Within r2SCAN+rVV10, a surface Si atom (bonded to 4 Ni and Si, and to F of the adsorbate; 0.1 Å above the adsorbate-free surface's top heavy atom; one of 2 alike) beside reacted TaF5 (split into F4Ta (on Si) and F (on Si)) on bare Pnma-NiSi(010) (shortest cell edge along b) (coverage 0.89 per nm²) (remark: the thin slab distorts; the surface is metastable, as it has a lower form; other products may be lower) is found to have a Si-Ni bond length (min) of 2.26 angstrom, a max. Si-Ni bond distance of 2.43 angstrom, a bond length d(Si-Si) of 2.48 angstrom and a surface–adsorbate Si–F bond length of 1.62 angstrom. Within rev-vdW-DF2, the adsorbate reaction NH* + O* ⟶ OH* + N* on the (100) surface of rhodium (remark: this method missed its lab check) is found to have an E_TS − E_IS, with the reactants adsorbed separately as the initial state of 1.09 eV. Within DFT-PBEsol, the band of the Ta-O stretch of O bonded to Hf and Ta (one mode per cell) at the reacting site after the step O-H* + TaCl5 → O-TaCl4* + HCl on hydroxylated monoclinic HfO2(-111), with 2.3 terminal OH and 2.3 bridging OH per nm² (1.3 nm² cell) (remark: such values missed their lab check in r2SCAN+rVV10; the product may have lower forms) is found to have a harmonic vibrational frequency of 792 cm^-1. the first transition state for breaking the Si-N bond of the cluster Si(NHSiH3)2(NH2)-NH2 (modelling silicon nitride) with OH⁻ and N(CH3)4⁺ in water (3 further explicit waters, etchant at 1 mol/L, its parts already together, associative path; at this point: Si-O forms) was studied in ωB97M-V/SMD//B3LYP-D4, where its Wiberg index of the scissile Si–N bond to the leaving group equals 0.74, its central Si atomic charge (IAO) equals 1.71 e, its intrinsic atomic orbital (IAO) charge of the departing nitrogen equals -0.99 e and its Si-O WBO (bond being formed) equals 0.16. gaseous ZrCl(OMe)2 (name: chlorodimethoxozirconium) was studied in binary-encounter-Bethe (BEB) theory on G0W0 levels//ωB97X-D3(BJ) (remark: not checked against measurements), where its maximum of the total ionization cross section σ_ion(E) for electron collisions equals 18.2 Å² and its electron energy at the peak of the ionisation cross section equals 75 eV. N2O* → NO* + N* on Pt(111) was studied in rev-vdW-DF2 (remark: an earlier saddle may be higher), where its N–N distance at the transition state (breaking bond) equals 1.92 angstrom, its rigid-slab imaginary frequency at the first-order saddle point, given as a positive number equals 37 cm^-1, its Q_ads^TS (Bader, net) equals -0.48 e and its zero-point energy contribution to the forward activation barrier equals -0.05 eV. Within DFT (r2SCAN), an O atom (bonded to 1 In, 1 Ga and 1 Zn; 2.63 Å from the defect) at an O vacancy with one H 2.6 Å away (charge -1; as H on metal; the missing O was bonded to 3 In; the metals nearest to the vacant site are In at 1.5 Å, In at 2.0 Å, In at 2.3 Å, Ga at 3.1 Å and Zn at 3.2 Å) in amorphous In-Ga-Zn-O (In:Ga:Zn = 2:3:1) (remark: not checked against measurements; a learned potential made the glass; metals trap two of the electrons, and in HSE06 such forms are almost never as stable as charge +1; without the cell's charged background, about 0.2 eV higher per unit of positive charge; with the core hole its sign may differ) is found to have an initial-state O 1s binding energy relative to the average for oxygen in the defect-free film of -0.37 eV and an initial-state chemical shift of the O 1s XPS binding energy from the same atom's defect-free value of 0.29 eV. Within harmonic transition-state theory on r2SCAN+rVV10//rev-vdW-DF2, the reaction Al(CH2CHCH2)I2* → AlI2* + CH2CHCH2* on Al-terminated NiAl(100) (remark: the same calculation in rev-vdW-DF2 missed its lab check on barriers; an adsorbate has partly split) is found to have a lg(k_rev/s⁻¹) at 300 °C, site-normalised, unit coverages of 6.7. Within ωB97X-D3(BJ), the product complex (PC) for NbHF4 + H2 → NbH2F3 + HF (protolysis, gas phase) (singlet) is found to have a H–F distance (bond formed in the reaction) of 0.94 angstrom and a hydrogen-fluorine bond order from Mayer analysis for the bond that the reaction forms of 0.91. Within HSE06 on r2SCAN geometries, an O atom (bonded to 1 In, 2 Ga and 1 Zn; to 1 In and 2 Ga without the defect; 3.09 Å from the defect) at an O vacancy with one H 2.2 Å away (charge -1; as H on metal; the missing O was bonded to 3 Ga; the metals nearest to the vacant site are Ga at 1.6 Å, Ga at 1.6 Å, Ga at 2.5 Å, Ga at 3.2 Å and Ga at 3.3 Å) in amorphous In-Ga-Zn-O (In:Ga:Zn = 1:3:2) (remark: such values missed their lab check; a learned potential made the glass; metals trap two of the electrons, and in HSE06 such forms are almost never as stable as charge +1) is found to have a ¹⁷O C_Q of 3.92 MHz. A Ga atom (bonded to 4 O at 1.82 to 1.91 Å) (the lower in coupling of 2 such) in gallium zinc oxide (amorphous, 2 Ga per 1 Zn) (defect-free, quenched sample 8) was studied in DFT (r2SCAN) (remark: such values missed their lab check; a learned potential made the glass), where its NQCC C_Q for Ga-71 equals 15.4 MHz and its electric-field-gradient (EFG) asymmetry η equals 0.57. An O atom (neighbours Zn at 1.84 Å (which has 4 O), Zn at 1.92 Å (4 O), Zn at 1.92 Å (4 O)) in gallium zinc oxide (amorphous, 1 Ga per 5 Zn) (defect-free, quenched sample 4, 1 eV broadening, energy scale calibrated to ZnO's measured peak) was studied in r2SCAN with a full core hole (remark: such values missed their lab check; a learned potential made the glass), where its photon energy at which the O K-edge absorption cross section first reaches 0.25 Mb equals 531.75 eV, its spectral centroid E_c of the oxygen K-edge absorption in the range 528 to 548 eV equals 538.66 eV, its X-ray absorption peak energy E_p (O K edge, 1st of 4 peaks) equals 533.9 eV, its O K-edge NEXAFS peak energy (2nd peak out of 4) equals 535.5 eV, its position of the 3rd of 4 oxygen K-edge X-ray absorption peaks equals 543.0 eV and its O K-edge XAS peak position (4th of 4 peaks) equals 547.0 eV.